Calculated properties

We ran r2SCAN on neutral indium on the copper site (In_Cu) in tetragonal In₂Cu₄TiMg (#123) (32-atom cell) and found that its DOS near EF (about ±0.4 eV) is 0.324 states/eV per atom.
We ran r2SCAN on tellurium-site bromine (Br_Te) (12-fold site) in keithconnite (Pd₂₀Te₇) (1 in 14) and found that its DOS near EF (about ±0.4 eV) is 0.445 states/eV per atom.
When titanium-site niobium (Nb_Ti) (next to 4 Al and 8 Ti) in tetragonal AlZn₂Ti₅ (#139) (1 in 20) is calculated with HSE06, the DOS near EF (about ±0.4 eV) is 0.714 states/eV per atom.
When the (11-20) surface of BaPt (P63/mmc) (7.5 Å film) is calculated with PET-OMat-S (machine-learned potential), the surface energy σ is 0.6 J m⁻².